Relaxed structures from a DFT study of interstitial Cu at the coherent twin boundary on (111) in InAs (F-43m)

They can include metastable forms and reference structures, such as a clean host or a free molecule. Learned potentials proposed many of the starting structures, and made any amorphous part.

A guest at one site (As120CuIn120, charge +1), relaxed in r2SCAN:
241
Lattice="12.9594 -7.4821 0 0 14.9643 0 0 0 35.287" pbc="T T T"
As 10.788 -3.747 2.628
As 4.31 -0.005 2.632
As 8.631 -0.003 2.625
As 12.95 -0.007 2.625
As 2.151 3.735 2.632
As 6.465 3.732 2.635
As 10.788 3.734 2.627
As 4.313 7.476 2.625
As 8.628 7.476 2.627
As 12.949 7.476 2.63
As 2.149 11.216 2.628
As 6.469 11.219 2.625
In 12.949 -4.993 3.499
In 6.474 -1.252 3.498
In 10.79 -1.252 3.498
In 4.305 2.486 3.515
In 8.629 2.489 3.504
In 12.948 2.486 3.499
In 2.153 6.232 3.498
In 6.47 6.228 3.504
In 10.788 6.228 3.497
In 4.311 9.97 3.498
In 8.627 9.97 3.499
In 2.15 13.71 3.499
As 10.787 -1.252 6.147
As 6.477 -1.25 6.146
As 12.946 2.479 6.147
As 2.156 6.234 6.146
As 10.785 6.226 6.146
As 4.309 9.968 6.147
As 8.62 9.971 6.147
As 12.931 -4.987 6.156
As 4.304 2.485 6.175
As 8.626 2.49 6.153
As 6.47 6.225 6.153
As 2.147 13.692 6.156
In 8.632 -2.501 7.032
In 12.954 -2.485 7.019
In 2.127 1.228 6.988
In 6.474 1.238 7.039
In 10.784 1.24 7.032
In 4.309 4.987 7.039
In 8.629 4.982 7.04
In 12.937 4.97 7.022
In 2.15 8.726 7.032
In 6.466 8.719 7.032
In 10.773 8.718 7.022
In 4.324 12.461 7.019
As 4.367 -2.514 9.68
As 8.637 -2.497 9.69
As 6.487 1.249 9.695
As 10.787 1.243 9.689
As 2.167 1.251 9.715
As 0.007 5.039 9.68
As 4.325 4.993 9.695
As 8.646 4.992 9.699
As 12.938 4.965 9.682
As 2.156 8.728 9.69
As 6.47 8.72 9.689
As 10.769 8.722 9.682
In 12.88 -4.918 10.507
In 2.181 13.613 10.507
In 6.497 -1.234 10.59
In 10.784 -1.243 10.577
In 4.347 2.51 10.584
In 8.642 2.5 10.582
In 12.948 2.472 10.569
In 2.18 6.243 10.59
In 6.486 6.234 10.582
In 10.803 6.237 10.586
In 4.316 9.96 10.577
In 8.615 9.978 10.569
Cu 1.431 0.826 12.047
As 6.489 -1.251 13.23
As 10.806 -1.257 13.221
As 2.169 -1.233 13.225
As 0.017 2.494 13.225
As 4.324 2.496 13.229
As 8.632 2.485 13.226
As 12.93 2.484 13.213
As 2.162 6.245 13.23
As 6.468 6.233 13.226
As 10.771 6.219 13.23
As 4.315 9.987 13.221
As 8.616 9.956 13.213
In 6.474 -3.739 14.121
In 10.739 -3.743 14.115
In 4.349 0.007 14.13
In 8.647 -0.006 14.12
In 6.486 3.744 14.123
In 10.78 3.727 14.126
In 2.18 3.762 14.13
In -0.001 7.476 14.121
In 4.319 7.491 14.12
In 8.618 7.472 14.126
In 2.128 11.171 14.116
In 12.883 7.438 14.205
As 6.484 -3.743 16.759
As 10.809 -3.747 16.752
As 0.006 0.003 16.813
As 4.328 0.001 16.765
As 8.644 -0.002 16.759
As 2.164 3.747 16.765
As 6.481 3.741 16.762
As 10.795 3.739 16.763
As 0 7.486 16.759
As 4.32 7.486 16.759
As 8.636 7.48 16.763
As 2.16 11.234 16.752
In 4.327 -2.495 17.644
In 8.644 -2.496 17.641
In 6.488 1.249 17.649
In 10.799 1.245 17.65
In 0.003 4.994 17.644
In 4.326 4.994 17.649
In 2.161 8.733 17.641
In 6.478 8.729 17.65
In 2.182 1.259 17.655
In 8.637 4.986 17.652
In 12.953 4.973 17.657
In 10.784 8.731 17.657
As 8.641 -2.498 20.281
As 12.957 -2.494 20.283
As 2.161 1.247 20.291
As 6.48 1.246 20.287
As 10.798 1.246 20.288
As 4.319 4.988 20.287
As 8.637 4.986 20.29
As 12.958 4.985 20.293
As 2.157 8.732 20.281
As 6.478 8.728 20.288
As 10.796 8.729 20.293
As 4.318 12.468 20.283
In 12.958 -4.987 21.169
In 6.48 -1.25 21.165
In 10.797 -1.249 21.169
In 4.321 2.495 21.172
In 8.638 2.492 21.172
In 12.957 2.49 21.173
In 2.157 6.236 21.165
In 6.477 6.235 21.172
In 10.796 6.233 21.172
In 4.317 9.974 21.169
In 8.635 9.976 21.173
In 2.16 13.715 21.169
As 12.956 -4.99 23.808
As 6.477 -1.25 23.805
As 10.796 -1.25 23.808
As 4.317 2.492 23.81
As 8.636 2.491 23.81
As 12.956 2.491 23.811
As 2.156 6.234 23.805
As 6.476 6.233 23.81
As 10.796 6.233 23.811
As 4.316 9.974 23.808
As 8.635 9.974 23.811
As 2.157 13.715 23.808
In 10.796 -3.744 24.695
In 4.317 -0.003 24.694
In 8.635 -0.004 24.695
In 12.955 -0.004 24.696
In 2.156 3.74 24.694
In 6.476 3.739 24.696
In 10.795 3.738 24.696
In 4.315 7.48 24.695
In 8.635 7.48 24.696
In 12.956 7.48 24.695
In 2.156 11.221 24.695
In 6.475 11.221 24.696
As 10.795 -3.744 27.346
As 4.315 -0.003 27.345
As 8.634 -0.004 27.346
As 12.954 -0.004 27.346
As 2.155 3.738 27.345
As 6.475 3.738 27.347
As 10.794 3.738 27.347
As 4.314 7.479 27.346
As 8.634 7.479 27.347
As 12.954 7.479 27.346
As 2.155 11.22 27.346
As 6.474 11.22 27.346
In 12.955 -4.991 28.224
In 10.795 -1.25 28.224
In 6.475 -1.25 28.225
In 4.315 2.491 28.224
In 8.635 2.491 28.225
In 12.955 2.491 28.224
In 2.155 6.232 28.225
In 6.474 6.232 28.225
In 10.794 6.232 28.225
In 4.315 9.973 28.224
In 8.635 9.973 28.224
In 2.155 13.715 28.224
As 12.952 -4.993 30.868
As 6.473 -1.251 30.869
As 10.793 -1.252 30.868
As 4.312 2.49 30.867
As 8.632 2.489 30.868
As 12.953 2.49 30.868
As 2.153 6.231 30.869
As 6.472 6.231 30.868
As 10.791 6.23 30.869
As 4.313 9.973 30.868
As 8.633 9.972 30.868
As 2.152 13.713 30.868
In 8.633 -2.498 31.744
In 12.953 -2.499 31.745
In 2.153 1.243 31.744
In 6.472 1.243 31.745
In 10.793 1.243 31.743
In 4.313 4.983 31.745
In 8.631 4.983 31.746
In 12.952 4.984 31.744
In 2.153 8.725 31.744
In 6.473 8.725 31.743
In 10.793 8.725 31.744
In 4.313 12.467 31.745
As 8.632 -2.499 34.391
As 12.952 -2.5 34.392
As 2.151 1.242 34.392
As 6.47 1.242 34.392
As 10.792 1.242 34.389
As 4.311 4.982 34.392
As 8.628 4.981 34.394
As 12.95 4.983 34.391
As 2.152 8.725 34.391
As 6.472 8.725 34.389
As 10.791 8.723 34.391
As 4.311 12.466 34.392
In 10.792 -3.747 35.266
In 4.311 -0.004 35.268
In 8.632 -0.004 35.264
In 12.952 -0.005 35.264
In 2.152 3.735 35.268
In 6.468 3.734 35.271
In 10.79 3.736 35.265
In 4.313 7.477 35.264
In 8.63 7.476 35.265
In 12.951 7.477 35.266
In 2.151 11.219 35.266
In 6.471 11.219 35.264

A guest at one site (As120CuIn120, charge +1), relaxed in r2SCAN:
241
Lattice="12.9594 -7.4821 0 0 14.9643 0 0 0 35.287" pbc="T T T"
As 6.48 -3.741 2.629
As 10.801 -3.741 2.634
As 0 0.001 2.634
As 4.32 0.001 2.634
As 8.641 0.001 2.629
As 2.16 3.742 2.634
As 6.479 3.741 2.634
As 10.8 3.741 2.629
As 0 7.483 2.629
As 4.321 7.483 2.629
As 8.639 7.483 2.629
As 2.16 11.225 2.634
In 8.64 -4.988 3.504
In 2.161 -1.245 3.508
In 6.483 -1.247 3.502
In 10.801 -1.245 3.504
In 0.002 2.494 3.508
In 4.319 2.494 3.508
In 8.641 2.494 3.504
In 2.161 6.238 3.502
In 6.48 6.237 3.504
In 10.798 6.235 3.502
In 0 9.977 3.504
In 4.321 9.977 3.504
As 8.638 -4.987 6.153
As 12.953 -4.984 6.165
As 6.484 -1.249 6.151
As 10.799 -1.245 6.153
As 4.327 2.499 6.165
As 8.642 2.495 6.153
As 2.161 6.24 6.151
As 6.482 6.237 6.153
As 10.796 6.234 6.151
As 0 9.975 6.153
As 4.321 9.975 6.153
As 2.161 13.71 6.165
In 4.33 -2.497 7.031
In 8.643 -2.495 7.035
In 2.161 1.248 7.003
In 6.489 1.242 7.031
In 10.801 1.248 7.036
In 0.002 4.999 7.031
In 4.32 4.999 7.031
In 8.638 4.988 7.035
In 12.952 4.985 7.031
In 2.161 8.733 7.035
In 6.481 8.73 7.036
In 10.793 8.724 7.031
As 4.338 -2.503 9.691
As 8.642 -2.495 9.694
As 2.16 1.248 9.73
As 6.497 1.237 9.691
As 10.8 1.248 9.694
As 0.001 5.009 9.691
As 4.319 5.009 9.691
As 8.638 4.988 9.694
As 12.942 4.979 9.691
As 2.16 8.732 9.694
As 6.48 8.73 9.694
As 10.783 8.719 9.691
In 12.913 -4.961 10.542
In 4.366 2.521 10.542
In 2.16 13.664 10.542
In 8.632 -4.984 10.576
In 6.486 -1.251 10.58
In 10.793 -1.242 10.576
In 8.647 2.498 10.576
In 2.16 6.243 10.58
In 6.486 6.24 10.576
In 10.793 6.232 10.58
In -0.001 9.968 10.576
In 4.32 9.969 10.576
Cu 2.16 1.247 12.328
As 6.499 -1.257 13.222
As 2.16 -1.216 13.216
As 10.813 -1.245 13.221
As 0.027 2.479 13.216
As 4.294 2.479 13.216
As 8.635 2.483 13.221
As 12.952 2.504 13.221
As 6.467 6.238 13.221
As 10.781 6.225 13.222
As 2.16 6.258 13.222
As 4.328 9.987 13.221
As 8.645 9.965 13.221
In 6.49 -3.746 14.122
In 10.777 -3.728 14.125
In 8.649 -0.006 14.122
In 10.789 3.736 14.122
In 6.502 3.754 14.125
In 0.001 7.494 14.122
In 4.319 7.494 14.122
In 8.63 7.476 14.122
In 2.16 11.197 14.125
In 4.366 -0.026 14.152
In 2.16 3.794 14.152
In 12.914 7.456 14.152
As 6.485 -3.743 16.761
As 10.809 -3.746 16.761
As -0.001 0 16.779
As 4.321 0 16.779
As 8.644 -0.003 16.761
As 2.16 3.742 16.779
As 6.47 3.736 16.761
As 10.795 3.739 16.761
As 0.001 7.488 16.761
As 4.319 7.488 16.761
As 8.635 7.479 16.761
As 2.16 11.235 16.761
In 8.644 -2.496 17.646
In 8.635 4.986 17.646
In 2.16 8.734 17.646
In 4.327 -2.5 17.652
In 12.958 -2.484 17.652
In 2.16 1.247 17.655
In 6.488 1.243 17.652
In 10.799 1.247 17.651
In 4.321 4.998 17.652
In 12.951 4.982 17.652
In 6.479 8.729 17.651
In 10.79 8.725 17.652
As 10.798 -6.236 20.29
As 4.321 -2.495 20.29
As 8.642 -2.496 20.285
As 2.16 1.247 20.292
As 6.481 1.247 20.29
As 10.799 1.247 20.289
As -0.001 4.99 20.29
As 4.32 4.99 20.29
As 8.636 4.986 20.285
As 12.958 4.987 20.29
As 2.16 8.733 20.285
As 6.479 8.729 20.289
In 8.638 -4.988 21.173
In 12.957 -4.987 21.171
In 6.482 -1.249 21.17
In 10.799 -1.246 21.173
In 4.321 2.495 21.171
In 8.64 2.494 21.173
In 2.159 6.238 21.17
In 6.479 6.236 21.173
In 10.796 6.233 21.17
In -0.001 9.975 21.173
In 4.32 9.975 21.173
In 2.159 13.715 21.171
As 8.639 -4.988 23.812
As 2.159 -1.247 23.81
As 6.48 -1.248 23.81
As 10.799 -1.247 23.812
As -0.001 2.494 23.81
As 4.319 2.494 23.81
As 8.639 2.494 23.812
As 2.159 6.236 23.81
As 6.479 6.235 23.812
As 10.798 6.234 23.81
As -0.001 9.976 23.812
As 4.319 9.976 23.812
In 6.479 -3.741 24.698
In 10.798 -3.741 24.698
In 4.319 -0.001 24.696
In 8.639 0 24.698
In 2.159 3.741 24.696
In 6.479 3.741 24.698
In 10.799 3.741 24.698
In -0.001 7.482 24.698
In 4.319 7.482 24.698
In 8.639 7.482 24.698
In 12.958 7.481 24.696
In 2.159 11.223 24.698
As 6.48 -3.741 27.349
As 10.8 -3.741 27.348
As 0 0 27.347
As 4.32 0 27.348
As 8.639 0 27.349
As 2.16 3.742 27.348
As 6.479 3.741 27.348
As 10.799 3.741 27.349
As 0 7.482 27.349
As 4.319 7.482 27.349
As 8.639 7.482 27.349
As 2.16 11.224 27.348
In 8.64 -4.988 28.227
In 2.16 -1.246 28.227
In 6.48 -1.247 28.228
In 10.8 -1.247 28.227
In 0.001 2.494 28.227
In 4.32 2.494 28.227
In 8.64 2.494 28.227
In 2.16 6.235 28.228
In 6.48 6.235 28.227
In 10.8 6.235 28.228
In 0 9.977 28.227
In 4.32 9.977 28.227
As 8.64 -4.988 30.871
As 2.16 -1.247 30.87
As 6.48 -1.247 30.871
As 10.8 -1.247 30.871
As 0 2.494 30.87
As 4.319 2.494 30.87
As 8.639 2.494 30.871
As 2.16 6.236 30.871
As 6.479 6.235 30.871
As 10.799 6.235 30.871
As 0 9.977 30.871
As 4.319 9.977 30.871
In 10.8 -6.235 31.748
In 4.32 -2.493 31.748
In 8.64 -2.494 31.748
In 2.16 1.247 31.747
In 6.479 1.247 31.748
In 10.8 1.247 31.747
In 0 4.988 31.748
In 4.32 4.988 31.748
In 8.639 4.988 31.748
In 2.16 8.73 31.748
In 6.48 8.73 31.747
In 0 12.471 31.748
As 10.8 -6.235 34.395
As 4.32 -2.493 34.395
As 8.641 -2.494 34.395
As 2.16 1.247 34.394
As 6.479 1.247 34.395
As 10.8 1.247 34.393
As 0.001 4.988 34.395
As 4.319 4.988 34.395
As 8.638 4.988 34.395
As 2.16 8.731 34.395
As 6.48 8.73 34.393
As 0 12.471 34.395
In 6.481 -3.741 35.268
In 10.802 -3.741 35.271
In 0.001 0.001 35.271
In 4.32 0.001 35.271
In 8.64 0 35.268
In 2.16 3.741 35.271
In 6.479 3.741 35.271
In 10.8 3.741 35.268
In 0 7.483 35.268
In 4.32 7.483 35.268
In 8.64 7.483 35.268
In 2.16 11.226 35.271

A guest at one site (As120CuIn120, charge +1), relaxed in r2SCAN:
241
Lattice="12.9594 -7.4821 0 0 14.9643 0 0 0 35.287" pbc="T T T"
As 6.478 -3.739 2.626
As 10.797 -3.735 2.62
As 0.001 0 2.618
As 4.327 0 2.62
As 8.64 0 2.634
As 2.163 3.747 2.62
As 6.483 3.743 2.626
As 10.797 3.736 2.62
As 0.001 7.48 2.626
As 4.32 7.483 2.634
As 8.634 7.482 2.62
As 2.164 11.218 2.62
In 8.641 -4.988 3.485
In 2.168 -1.251 3.475
In 6.482 -1.248 3.506
In 10.802 -1.245 3.506
In 0.001 2.503 3.475
In 4.32 2.494 3.485
In 8.638 2.495 3.506
In 2.16 6.238 3.506
In 6.48 6.234 3.506
In 10.793 6.231 3.475
In 0.001 9.978 3.485
In 4.323 9.977 3.506
As 8.596 -4.962 6.135
As 2.15 -1.241 6.142
As 0.001 2.482 6.142
As 4.364 2.52 6.135
As 10.812 6.242 6.142
As 0.001 9.925 6.135
As 10.796 -1.265 6.156
As 6.467 -1.233 6.156
Cu 0.001 0.001 6.181
As 8.659 2.5 6.156
As 2.165 6.217 6.156
As 6.494 6.249 6.156
As 4.302 9.983 6.156
In 10.7 -6.176 7.107
In 4.348 -2.508 7.098
In 8.625 -2.481 7.062
In 10.797 1.227 7.062
In 2.261 1.306 7.107
In 6.5 1.255 7.062
In 0.002 5.019 7.098
In 4.337 5.001 7.062
In 8.615 4.974 7.098
In 2.164 8.71 7.062
In 6.461 8.737 7.062
In 0.001 12.354 7.107
As 10.789 -6.228 9.737
As 4.32 -2.494 9.733
As 8.636 -2.494 9.71
As 10.802 1.244 9.71
As 2.171 1.254 9.737
As 6.482 1.25 9.71
As 0 4.988 9.733
As 4.324 4.989 9.71
As 8.64 4.989 9.733
As 2.159 8.726 9.71
As 6.478 8.732 9.71
As 0 12.458 9.737
In 8.624 -4.979 10.616
In 2.16 -1.247 10.607
In 6.485 -1.24 10.604
In 10.79 -1.246 10.604
In 0 2.495 10.607
In 4.335 2.503 10.616
In 8.643 2.485 10.604
In 2.169 6.236 10.604
In 6.474 6.243 10.604
In 10.799 6.235 10.607
In 0 9.958 10.616
In 4.316 9.967 10.604
As 8.637 -4.986 13.249
As 2.159 -1.246 13.242
As 6.481 -1.246 13.241
As 10.799 -1.247 13.241
As 0 2.493 13.242
As 4.324 2.496 13.249
As 8.641 2.494 13.241
As 2.161 6.235 13.241
As 6.48 6.236 13.241
As 10.801 6.236 13.242
As 0 9.973 13.249
As 4.32 9.976 13.241
In 6.476 -3.739 14.128
In 10.799 -3.74 14.125
In 0 0 14.128
In 4.321 0 14.125
In 8.64 0 14.127
In 2.161 3.742 14.125
In 6.484 3.743 14.128
In 10.799 3.74 14.125
In 0 7.478 14.128
In 4.32 7.482 14.127
In 8.638 7.482 14.125
In 2.161 11.222 14.125
As 6.478 -3.74 16.766
As 10.8 -3.741 16.764
As 0 0 16.766
As 4.32 0 16.764
As 8.64 0 16.765
As 2.16 3.741 16.764
As 6.481 3.742 16.766
As 10.799 3.742 16.764
As 0 7.481 16.766
As 4.32 7.482 16.765
As 8.64 7.482 16.764
As 2.16 11.224 16.764
In 10.799 -6.235 17.646
In 4.319 -2.494 17.647
In 8.639 -2.494 17.646
In 2.16 1.247 17.646
In 6.479 1.247 17.646
In 10.799 1.247 17.646
In 0 4.987 17.647
In 4.319 4.988 17.646
In 8.64 4.988 17.647
In 2.159 8.729 17.646
In 6.48 8.729 17.646
In 0 12.47 17.646
As 10.799 -6.235 20.287
As 4.319 -2.494 20.288
As 8.639 -2.494 20.286
As 2.16 1.247 20.287
As 6.479 1.247 20.286
As 10.799 1.247 20.286
As 0 4.988 20.288
As 4.319 4.988 20.286
As 8.64 4.988 20.288
As 2.16 8.729 20.286
As 6.48 8.729 20.286
As 0 12.47 20.287
In 8.639 -4.988 21.166
In 2.159 -1.247 21.166
In 6.479 -1.247 21.165
In 10.799 -1.247 21.165
In -0.001 2.493 21.166
In 4.319 2.494 21.166
In 8.639 2.494 21.165
In 2.159 6.235 21.165
In 6.479 6.235 21.165
In 10.799 6.235 21.166
In -0.001 9.976 21.166
In 4.319 9.976 21.165
As 8.639 -4.988 23.807
As 2.159 -1.247 23.808
As 6.479 -1.247 23.807
As 10.799 -1.247 23.807
As -0.001 2.494 23.808
As 4.319 2.494 23.807
As 8.639 2.494 23.807
As 2.159 6.235 23.807
As 6.479 6.235 23.807
As 10.799 6.235 23.808
As -0.001 9.976 23.807
As 4.319 9.976 23.807
In 6.479 -3.741 24.69
In 10.798 -3.741 24.69
In -0.001 0 24.69
In 4.319 0 24.69
In 8.639 0 24.69
In 2.159 3.741 24.69
In 6.479 3.741 24.69
In 10.799 3.74 24.69
In -0.001 7.482 24.69
In 4.319 7.482 24.69
In 8.639 7.482 24.69
In 2.159 11.223 24.69
As 6.479 -3.741 27.344
As 10.799 -3.741 27.344
As 0 0 27.343
As 4.32 0.001 27.344
As 8.64 0 27.343
As 2.16 3.741 27.344
As 6.48 3.741 27.344
As 10.8 3.741 27.344
As 0 7.482 27.344
As 4.32 7.482 27.343
As 8.639 7.483 27.344
As 2.16 11.223 27.344
In 8.639 -4.987 28.219
In 2.16 -1.247 28.217
In 6.48 -1.246 28.218
In 10.8 -1.247 28.218
In 0 2.494 28.217
In 4.321 2.495 28.219
In 8.64 2.494 28.218
In 2.161 6.235 28.218
In 6.48 6.236 28.218
In 10.8 6.235 28.217
In 0 9.976 28.219
In 4.32 9.976 28.218
As 8.638 -4.987 30.865
As 2.16 -1.247 30.864
As 6.48 -1.246 30.864
As 10.799 -1.247 30.864
As 0 2.494 30.864
As 4.321 2.495 30.865
As 8.64 2.494 30.864
As 2.161 6.235 30.864
As 6.48 6.236 30.864
As 10.8 6.235 30.864
As 0 9.975 30.865
As 4.319 9.976 30.864
In 10.799 -6.234 31.735
In 4.32 -2.494 31.735
In 8.639 -2.493 31.739
In 2.161 1.248 31.735
In 6.481 1.248 31.739
In 10.799 1.246 31.739
In 0 4.989 31.735
In 4.321 4.989 31.739
In 8.64 4.988 31.735
In 2.161 8.728 31.739
In 6.479 8.73 31.739
In 0 12.47 31.735
As 10.798 -6.234 34.385
As 4.32 -2.494 34.385
As 8.638 -2.492 34.389
As 2.162 1.249 34.385
As 6.482 1.248 34.389
As 10.799 1.245 34.389
As 0 4.989 34.385
As 4.322 4.99 34.389
As 8.64 4.988 34.385
As 2.161 8.727 34.389
As 6.478 8.73 34.389
As 0 12.468 34.385
In 0.001 0.001 35.247
In 6.479 -3.74 35.261
In 10.8 -3.739 35.255
In 4.322 0 35.255
In 8.64 0.001 35.268
In 2.161 3.743 35.255
In 6.482 3.742 35.261
In 10.799 3.74 35.255
In 0.001 7.481 35.261
In 4.321 7.483 35.268
In 8.639 7.482 35.255
In 2.162 11.222 35.255

A guest at one site (As120CuIn120, charge +1), relaxed in r2SCAN:
241
Lattice="12.9594 -7.4821 0 0 14.9643 0 0 0 35.287" pbc="T T T"
As 6.48 -3.74 2.626
As 10.75 -3.721 2.615
As 4.349 0.005 2.617
As 8.647 0.009 2.625
As 6.471 3.736 2.633
As 10.791 3.736 2.63
As 2.178 3.764 2.617
As 0.001 7.483 2.626
As 4.33 7.485 2.625
As 8.631 7.477 2.63
As 2.152 11.172 2.615
As 12.953 7.479 2.651
In 12.937 -4.884 3.445
In 2.238 13.646 3.445
In 6.502 -1.25 3.506
In 10.801 -1.232 3.514
In 4.313 2.491 3.519
In 8.63 2.495 3.518
In 12.936 2.486 3.524
In 6.476 6.227 3.518
In 10.771 6.219 3.521
In 2.168 6.257 3.506
In 4.333 9.97 3.514
In 8.62 9.961 3.524
Cu 0.723 0.418 4.988
As 6.499 -1.228 6.15
As 2.186 6.243 6.15
As 12.948 -5.004 6.162
As 10.8 -1.258 6.157
As 4.345 2.509 6.162
As 8.649 2.495 6.161
As 12.955 2.484 6.164
As 6.484 6.243 6.161
As 10.795 6.233 6.167
As 4.31 9.983 6.157
As 8.628 9.978 6.164
As 2.139 13.716 6.162
In 4.376 -2.495 7.057
In 8.641 -2.498 7.063
In 10.799 1.238 7.061
In 2.234 1.29 7.146
In 6.498 1.257 7.066
In 0.027 5.039 7.057
In 4.337 4.999 7.066
In 8.632 4.984 7.064
In 12.937 4.965 7.074
In 2.157 8.734 7.063
In 6.471 8.734 7.061
In 10.768 8.722 7.074
As 8.634 -2.497 9.709
As 12.957 -2.5 9.702
As 6.478 1.246 9.712
As 10.795 1.243 9.709
As 4.318 4.988 9.712
As 8.634 4.985 9.712
As 12.949 4.981 9.717
As 2.154 8.726 9.709
As 6.474 8.727 9.709
As 10.788 8.724 9.717
As 4.313 12.472 9.702
As 2.155 1.245 9.762
In 12.938 -4.986 10.602
In 6.475 -1.247 10.595
In 10.793 -1.249 10.591
In 4.332 2.501 10.61
In 8.638 2.492 10.598
In 12.953 2.484 10.599
In 2.157 6.232 10.595
In 6.477 6.235 10.598
In 10.789 6.23 10.602
In 4.314 9.972 10.591
In 8.628 9.976 10.599
In 2.15 13.698 10.602
As 12.956 -4.987 13.238
As 6.477 -1.249 13.233
As 10.799 -1.25 13.23
As 4.32 2.495 13.244
As 8.638 2.493 13.236
As 12.957 2.492 13.237
As 2.156 6.235 13.233
As 6.477 6.235 13.236
As 10.796 6.233 13.239
As 4.317 9.978 13.23
As 8.636 9.975 13.237
As 2.158 13.714 13.238
In 10.794 -3.741 14.12
In 4.319 -0.002 14.119
In 8.639 -0.002 14.115
In 12.956 -0.002 14.118
In 2.157 3.742 14.119
In 6.481 3.742 14.122
In 10.797 3.739 14.12
In 4.317 7.483 14.115
In 8.636 7.482 14.12
In 12.956 7.481 14.117
In 2.157 11.219 14.12
In 6.476 11.222 14.118
As 6.478 -3.741 16.758
As 10.798 -3.741 16.76
As -0.001 0 16.758
As 4.319 -0.001 16.759
As 8.639 -0.001 16.756
As 12.958 -0.001 16.758
As 2.158 3.741 16.759
As 6.479 3.741 16.762
As 10.798 3.741 16.76
As 4.318 7.483 16.756
As 8.638 7.482 16.76
As 2.159 11.222 16.76
In 10.798 -6.236 17.639
In 8.637 -2.494 17.64
In 12.958 -2.494 17.64
In 2.159 1.247 17.639
In 6.479 1.246 17.639
In 10.798 1.246 17.639
In 4.318 4.989 17.639
In 8.639 4.988 17.641
In 12.958 4.988 17.639
In 2.158 8.728 17.64
In 6.477 8.729 17.639
In 4.318 12.47 17.64
As 10.8 -6.235 20.282
As 4.32 -2.494 20.282
As 8.639 -2.493 20.282
As 2.16 1.248 20.282
As 6.48 1.247 20.281
As 10.799 1.247 20.282
As 0 4.988 20.282
As 4.32 4.989 20.281
As 8.64 4.989 20.283
As 2.16 8.729 20.282
As 6.479 8.73 20.282
As 0 12.471 20.282
In 8.639 -4.988 21.16
In 2.16 -1.246 21.16
In 6.479 -1.247 21.161
In 10.799 -1.247 21.161
In 0 2.494 21.16
In 4.32 2.495 21.159
In 8.64 2.494 21.16
In 2.16 6.235 21.161
In 6.48 6.236 21.16
In 10.8 6.236 21.161
In 0 9.977 21.16
In 4.319 9.977 21.161
As 8.642 -4.987 23.803
As 2.161 -1.245 23.804
As 6.481 -1.246 23.805
As 10.801 -1.246 23.804
As 0.001 2.495 23.804
As 4.321 2.495 23.803
As 8.642 2.496 23.804
As 2.161 6.236 23.805
As 6.482 6.237 23.804
As 10.801 6.237 23.804
As 0.002 9.978 23.803
As 4.321 9.978 23.804
In 6.482 -3.74 24.687
In 10.801 -3.74 24.686
In 0.001 0.001 24.687
In 4.321 0.001 24.686
In 8.641 0.001 24.685
In 2.161 3.742 24.686
In 6.481 3.742 24.685
In 10.801 3.743 24.686
In 0.001 7.484 24.687
In 4.321 7.483 24.685
In 8.641 7.484 24.686
In 2.161 11.225 24.686
As 6.486 -3.74 27.343
As 10.804 -3.738 27.342
As 0.003 0.002 27.343
As 4.322 0.002 27.341
As 8.643 0.003 27.341
As 2.163 3.743 27.341
As 6.483 3.744 27.34
As 10.804 3.744 27.342
As 0.004 7.487 27.343
As 4.324 7.484 27.341
As 8.644 7.485 27.342
As 2.164 11.226 27.342
In 8.646 -4.986 28.219
In 2.163 -1.244 28.217
In 6.483 -1.244 28.213
In 10.804 -1.243 28.215
In 0.004 2.496 28.217
In 4.324 2.497 28.214
In 8.644 2.497 28.214
In 2.164 6.238 28.213
In 6.484 6.238 28.214
In 10.804 6.238 28.218
In 0.005 9.982 28.219
In 4.325 9.979 28.215
As 8.648 -4.985 30.868
As 2.164 -1.244 30.866
As 6.484 -1.243 30.861
As 10.804 -1.242 30.863
As 0.004 2.497 30.866
As 4.327 2.499 30.863
As 8.646 2.498 30.861
As 2.165 6.238 30.861
As 6.486 6.239 30.861
As 10.803 6.238 30.867
As 0.006 9.983 30.868
As 4.326 9.978 30.862
In 10.807 -6.234 31.744
In 4.326 -2.492 31.734
In 8.644 -2.489 31.734
In 2.167 1.252 31.732
In 6.487 1.251 31.734
In 10.806 1.252 31.736
In 0.005 4.994 31.734
In 4.326 4.994 31.734
In 8.643 4.99 31.739
In 2.166 8.731 31.734
In 6.487 8.733 31.736
In 0.004 12.477 31.744
As 10.805 -6.233 34.403
As 4.329 -2.494 34.386
As 8.642 -2.486 34.383
As 2.191 1.266 34.388
As 6.494 1.254 34.383
As 10.808 1.255 34.386
As 0.004 4.997 34.386
As 4.333 4.998 34.383
As 8.641 4.989 34.389
As 2.168 8.727 34.383
As 6.491 8.733 34.386
As 0.004 12.475 34.403
In 0.033 0.02 35.223
In 6.489 -3.74 35.264
In 10.802 -3.73 35.25
In 4.345 -0.002 35.254
In 8.652 0.007 35.263
In 6.482 3.743 35.27
In 10.797 3.745 35.269
In 2.17 3.764 35.254
In 0.005 7.491 35.264
In 4.331 7.49 35.263
In 8.642 7.479 35.269
In 2.17 11.22 35.251
